Calculated properties

Task: estimate the DD-PBE0 on HSE06 geometries result for Al(Si)-N(Si) in diamond cubic Si [Fd-3m, cubic] (charge -1, spin 1/2, about Cs symmetry, nucleus: Si with 4 Si at 2.36 Å, 5.87 Å from the atom with the most spin) (remark: the isotropic part lacks core polarization).
Answer: isotropic part of the ²⁹Si hyperfine tensor -18.4 MHz and axial spin-dipolar term b of the ²⁹Si A-tensor (A∥ = a_iso + 2b) -1.84 MHz